Simulation summary

| formula | space group | system | functional | remark | result |
|---|---|---|---|---|---|
| ScBN2 | P-6m2 | on the lattice of AlBN2 | r²SCAN+rVV10 | doubtful | DOS near EF (about ±0.2 eV) 0.089 states/eV per atom |
| CsCl-type nickel monoaluminide | - | -2% strain applied along the [110] axis | DFT (PBEsol) | - | DOS near EF (about ±0.2 eV) 0.407 states/eV per atom; mean Fermi velocity ⟨vF⟩ 7.092 10⁵ m/s; E(ε) − E(0) 3.862 meV/atom; uniaxial stress σ (positive in tension) -5.043 GPa |